| Formula | Case | Method | Result |
|---|---|---|---|
| gaseous TeI4 | name: tellurium tetraiodide | ωB97X-D3(BJ) | net Hirshfeld charge on the Te atom 0.42 e; least positive Hirshfeld partial charge among the iodine atoms -0.25 e; most positive iodine Hirshfeld atomic charge 0.04 e |
| gaseous TeH(SiMe3) | name: hydrido(trimethylsilyl)tellurium | ωB97X-D3(BJ) | net Hirshfeld charge on the Te atom -0.10 e; Hirshfeld charge of the lone H atom attached to the central Te atom 0.00 e; Hirshfeld charge on the trimethylsilyl ligand 0.10 e |